Calculated properties

With RPBE on r2SCAN+rVV10 geometries, we obtain for a shorted capacitor of polar (Pca21) Hf0.5Zr0.5O2 (111) between Ir(111) electrodes (6 cation planes thick, ordered alloy, fcc Ir strained to fit the film, abrupt single-domain model, polarization counted from cubic fluorite, polarized from bottom to top, with one O vacancy just above cation plane 1 from the bottom (by its place in the cubic fluorite), on a site that is threefold in the bulk, one per 45 Å², neutral cell) (remark: not checked against measurements; includes a local reversal of the film's polarization) a vacancy formation energy (relative to O2 at 0 K, uncorrected) of 3.77 eV. Calculations on a short-circuited metal-insulator-metal stack (metal: Pt(111), insulator: wurtzite Al0.67Sc0.33N(0001)) (8 cation planes thick, ordered alloy with zigzag chains of the rarer cation, fcc Pt strained to fit the film, abrupt single-domain model, polarized from bottom to top, with one N vacancy in the layer of cation plane 2 from the bottom, one per 55 Å², neutral cell) with PBEsol on r2SCAN+rVV10 geometries (remark: not checked against measurements) yield a vacancy formation energy (relative to N2 at 0 K, uncorrected) of 3.24 eV. Calculations on a shorted capacitor of wurtzite AlN (0001) between W(110) electrodes (8 cation planes thick, bcc W strained to fit the film, abrupt single-domain model, polarized from bottom to top, with one N vacancy in the outermost layer at the bottom interface, one per 42 Å², neutral cell) with PBEsol with a finer k-mesh on r2SCAN+rVV10 geometries (remark: not checked against measurements) yield a vacancy formation energy (relative to N2 at 0 K, uncorrected) of 2.61 eV. Calculations on a wurtzite-type AlN(0001) layer contacted on both sides by grounded MoSi2(110) electrodes (8 cation planes thick, tetragonal MoSi2 strained to fit the film, abrupt single-domain model, polarized from bottom to top, with one N vacancy in the outermost layer at the top interface, one per 75 Å², neutral cell) with RPBE on r2SCAN+rVV10 geometries (remark: not checked against measurements; an electrode reconstructed) yield a vacancy formation energy (relative to N2 at 0 K, uncorrected) of 2.56 eV.